- a-HfO2 functionalized with OH at 6.7 groups/nm², surface Hf atom (bonded to 7 O; 2.6 Å below the adsorbate-free surface's top heavy atom) beside intact adsorbed Sn(NMe2)4, coverage 0.84 × 10¹⁴ cm⁻²: r2SCAN+rVV10 (remark: one small patch, and a learned potential made the glass; at best metastable, as a reacted form is lower; a bond of the surface opens) minimum bond distance r_min(Hf–O) 1.98 Å, longest Hf–O bond 2.61 Å